Calculated properties

crystal	symmetry	case	theory	result
Ag2BeGeS4	I-4	H_i	HSE06	transition level above valence band (+1/-1) 1.87 eV; transition level below conduction band (+1/-1) 0.79 eV
corundum (aluminium oxide)	-	Ta_Al	HSE06	transition level above valence band (-1/-2) 7.74 eV; transition level below conduction band (-1/-2) 0.35 eV
Sc6WO12	R-3	O_i	HSE06	transition level above valence band (+2/+1) 0.18 eV; transition level below conduction band (+2/+1) 4.48 eV; transition level above valence band (+1/0) 0.96 eV; transition level below conduction band (+1/0) 3.70 eV; transition level above valence band (0/-2) 2.14 eV; transition level below conduction band (0/-2) 2.52 eV
Ca2CuZn2P3	P6_3/mmc	H_i	r²SCAN with HSE06 band edges	transition level above valence band (0/-1) 0.02 eV; transition level below conduction band (0/-1) 0.87 eV